First-principles data

## a-InGaZnO4 cooled at a rate of 270 × 10¹² K/s, Zn atom (neighbours O at 1.86, 1.87 and 1.89 Å; nearest metal Ga at 2.75 Å; 2.62 Å from the defect) at an O vacancy (charge +2; the missing O was bonded to 1 In and 2 Zn; nearest metals Zn at 2.6 Å, Zn at 2.7 Å, In at 3.1 Å, Zn at 3.5 Å and Ga at 3.6 Å)
LAK ΔSCF on r2SCAN geometries results
remark: not checked against measurements; a learned potential made the glass; includes a lasting rearrangement of the glass; without the cell's charged background, about 0.2 eV higher per unit of positive charge
Zn 2p XPS binding energy shift vs. the mean over Zn atoms in the defect-free film: 0.58 eV